formula	case	functional	remark	binding energy to a neighbouring Hf vacancy (positive if they attract) [eV]	activation energy of the vacancy hop relative to Hf's own (barrier difference less binding) [eV]
Ir substituting for Hf in amorphous Hf41Si11N48	averaged over sites	PBEsol on r²SCAN geometries	not checked against measurements; a learned potential made the glass; some hops don't start from their lowest state; only 1 site gave a value; sites were chosen for an easy hop of the host's atom	-0.50	-0.07